First-principles data

## delafossite ScCuO2 (R-3m), Fe substituting for Cu, 1 in 7
DFT (PBEsol) results
net spin moment of the cell: 3 μB
largest spin moment on one atom: 2.646 μB

## TiCrAgS4 (#24), neutral Ag monovacancy, 28-atom cell
DFT-LDA results
remark: doubtful: the moment doesn't fit the electron count, so bands are partly filled on this k-mesh
net spin moment of the cell: 11.12 μB
largest spin moment on one atom: 2.982 μB

## chalcopyrite CdGeP2, Ti on the Cd site, 1 in 8
DFT-LDA results
net spin moment of the cell: 2 μB
largest spin moment on one atom: 1.460 μB

## FeLaBa2O6 (#225), neutral interstitial O, 30-atom cell
vdW-DF-cx results
remark: not the ground state
net spin moment of the cell: 9 μB
largest spin moment on one atom: 2.335 μB

## sinoite (Si2N2O), Co on the Si site, 1 in 16
DFT (r2SCAN) results
net spin moment of the cell: 5 μB
largest spin moment on one atom: 2.967 μB

## monoclinic NbAlO4 (#12), Zr on the Al site, 1 in 6
DFT (r2SCAN) results
net spin moment of the cell: 1 μB

## Al2CaTe4 (#66), Bi on the Te site (site 2 of 2), 1 in 16
optB86b-vdW results
net spin moment of the cell: 1 μB
largest spin moment on one atom: 0.393 μB

## Cs4HBr3 (#65), Te on the Br site (site 1 of 2), 16.7% Te
DFT (r2SCAN) results
net spin moment of the cell: 1 μB
largest spin moment on one atom: 0.751 μB

## grattarolaite (Fe3PO7), F on the O site (3-fold site), 14.3% F
mBJ results
remark: not the ground state
net spin moment of the cell: 14 μB
largest spin moment on one atom: 4.120 μB

## MnZrSr2O6 (#225), S on the O site, 1 in 24
DFT (PBEsol) results
remark: not the ground state
net spin moment of the cell: 12 μB
largest spin moment on one atom: 2.459 μB

## alpha-Cs3Sb2Cl9 (P-3m1), Ge substituting for Sb, 1 in 4
DD-r2SCANH results
remark: doubtful
net spin moment of the cell: 0.500 μB
largest spin moment on one atom: 0.162 μB

## MoOCl3 (#14), Nb on the Mo site, 1 in 8
r2SCAN+rVV10 results
net spin moment of the cell: 7 μB
largest spin moment on one atom: 0.453 μB

## SnCaO3 (#148), Gd on the Ca site, 25% Gd
r2SCAN+SOC results
remark: doubtful
net spin moment of the cell: 6.978 μB
largest spin moment on one atom: 6.720 μB
largest orbital moment on one atom, in size: 0.016 μB

## MgCN2 (#166), As on the C site, 1 in 8
DFT (r2SCAN) results
net spin moment of the cell: 1 μB
largest spin moment on one atom: 0.241 μB

## HfAg3NaS4 (#215), Hg on the Na site, 1 in 4
r2SCAN+rVV10 results
net spin moment of the cell: 1 μB
largest spin moment on one atom: 0.350 μB

## Al5InSc2N8 (#6), neutral N monovacancy (site 4 of 8), 32-atom cell
DFT (r2SCAN) results
remark: doubtful
net spin moment of the cell: 0.500 μB
largest spin moment on one atom: 0.070 μB

## LiNbO3-type TiZnO3 (#161), C on the Zn site, 1 in 8
DFT (PBEsol) results
remark: doubtful: two programs disagree under PBEsol
net spin moment of the cell: 1.999 μB
largest spin moment on one atom: 0.317 μB

## SnSr2O4 (#64), Fe on the Sn site, 1 in 4
r2SCAN+rVV10 results
net spin moment of the cell: 4 μB
largest spin moment on one atom: 3.309 μB

## AlK2H5 (#123), Pb on the Al site, 1 in 4
optB88-vdW results
remark: doubtful: the moment doesn't fit the electron count, so bands are partly filled on this k-mesh
net spin moment of the cell: 0.556 μB
largest spin moment on one atom: 0.099 μB

## VMg2O3 (#12), neutral Mg antisite on the vanadium site, 48-atom cell
DFT (r2SCAN) results
remark: doubtful: the run may have ended in a false, metastable or unconverged electronic or spin state
net spin moment of the cell: 1 μB

## Li3H3N2 (#6), neutral H monovacancy (site 1 of 2), 32-atom cell
TASK results
net spin moment of the cell: 1 μB
largest spin moment on one atom: 0.590 μB

## ScAlO3 perovskite (Pnma), Hf substituting for Al, 1 in 8
DFT (PBEsol) results
net spin moment of the cell: 1 μB

## MgSiO3 ilmenite, Ir on the Si site, 1 in 14
r2SCAN-L results
net spin moment of the cell: 0.999 μB
largest spin moment on one atom: 0.616 μB

## orthorhombic MgSiN2, Mo on the Si site, 1 in 8
DFT (r2SCAN) results
net spin moment of the cell: 2 μB
largest spin moment on one atom: 1.539 μB